Tricarbonyl(1,3-cyclohexadiene)ruthenium adsorbed on a full inhibitor layer of trimethoxy(propyl)silane (bound by Si(nPr)(OMe)3 + H* → SiC5H13O2* + CH4O; 2.8 per nm²) on a-SiO2 with a surface OH coverage of 4.1 per nm² (1.45 nm² of surface per supercell) was studied in transition-state theory on optB88-vdW//r2SCAN+rVV10 (remark: not checked against measurements; one patch of a glass that a learned potential made; the slab has a lower form; with estimated vibrations), where its common logarithm of k_des in s⁻¹ for the molecularly adsorbed species leaving intact at 150 °C equals 10.1, its common logarithm of k_des in s⁻¹ for the molecularly adsorbed species leaving intact at 250 °C equals 11.6 and its common logarithm of k_des in s⁻¹ for the molecularly adsorbed species leaving intact at 350 °C equals 12.7.